DFT results

compound; symmetry; system; functional; remark; E_form [eV]
Ti3Ru4Al; No. 47; neutral Ru on the Al site (Ru_Al), 32-atom supercell, elemental reference states; PBEsol; -; 2.45
CuGe; No. 194; neutral missing Ge atom (v_Ge), 32-atom supercell, Ge-rich conditions; PET-OMat-S (machine-learned potential); -; 0.96
Zr4Co7Ge3Si3; R3m; neutral Zr vacancy (13-fold site), 34-atom cell, from the pure elements; HSE06; doubtful: it includes the strain energy of another functional's geometry; 3.85
Ge10Si5C; No. 1; neutral missing Ge atom (v_Ge) (site 10 of 10), 32-atom supercell, elemental reference states; SOGGA; doubtful: it includes the strain energy of another functional's geometry; 2.34
Ta2VO6; P-31m; neutral V interstitial, 27-atom cell, from the pure elements; BLYP; doubtful: it includes the strain energy of another functional's geometry; 0.85
InGa2AlSb4; No. 82; neutral missing In atom (v_In), 32-atom supercell, elemental reference states; PBEsol; -; 2.20
TiTcPtAl; No. 216; neutral Ti on the Al site (Ti_Al), 32-atom supercell, elemental reference states; HSE06; doubtful: it includes the strain energy of another functional's geometry; 0.94
SrPd2Al; P63/mmc; neutral Pd-on-Al antisite, 32-atom cell, from the pure elements; PET-OMAD-S (machine-learned potential); -; 1.10
SrCaY4S8; No. 160; neutral missing Y atom (v_Y) (4-fold site), 28-atom supercell, elemental reference states; HSE06; doubtful: the cells may differ in a second way, such as a distortion that only some of them made, so their differences needn't come from the stated change; 8.14
Ti5Te; No. 65; neutral missing Ti atom (v_Ti) (site 2 of 3), 36-atom supercell, Ti-rich conditions; r²SCAN+rVV10; -; 1.99
Y2PdAu3Ga4; P-4m2; neutral Au vacancy (5-fold site), 30-atom cell, from the pure elements; HSE06; doubtful: it includes the strain energy of another functional's geometry; 1.30
Rh6PtGa; No. 12; neutral missing Ga atom (v_Ga), 32-atom supercell, elemental reference states; r²SCAN; -; 2.96
LiMgPtSb; No. 216; neutral Mg on the Li site (Mg_Li), 32-atom supercell, elemental reference states; vdW-DF; doubtful: it includes the strain energy of another functional's geometry; 1.80
NbNiSi; Imma; neutral Ni vacancy, 36-atom cell, from the pure elements; BEEF-vdW; doubtful: it includes the strain energy of another functional's geometry; 2.03
Zn3S2Te; No. 44; neutral missing Zn atom (v_Zn) (next to 2 S and 2 Te), 30-atom supercell, elemental reference states; HSE06; -; 2.66
YRhGa; No. 62; neutral Ga on the Rh site (Ga_Rh), 24-atom supercell, elemental reference states; r²SCAN; -; 0.62